Computed values

compound  symmetry  functional  remark  computed band gap [eV]  experiment
monoclinic sodium erbium chloride (NaErCl4)  P2/c  HSE06  4f levels left out  6.33  -
orthorhombic scandium oxide fluoride (ScOF)  Pbca  DD-r2SCANH  -  7.93  -
monoclinic calcium beryllium fluoride (Ca2BeF6)  C2/c  HSE06  -  9.92  -
Li2PbZrF8  I-4  HSE06  -  6.72  -
cubic intermetallic NbRuBi  F-43m  HSE06  -  1.09  -
cubic K4Rb4I7Br  P-43m  DD-RSH-CAM with spin-orbit coupling  -  5.79  -
hexagonal zinc monoxide (ZnO)  P63mc  HSE06  -  2.44  ZnO (phase not stated): band gap 3.4 eV (intrinsic, undoped)
rhombohedral lithium beryllium aluminum oxide (LiBe2AlO4)  R-3m  r2SCAN  -  8.03  -
ScCu2Si2  I4/mmm  BEEF-vdW  -  0.00  -
trigonal lutetium silver telluride (LuAgTe2)  P3m1  HSE06  -  1.84  -
trigonal SrGeTeO6  P312  HSE06  -  5.14  -
LaCuGe  P-6m2  r2SCAN  -  0.00  -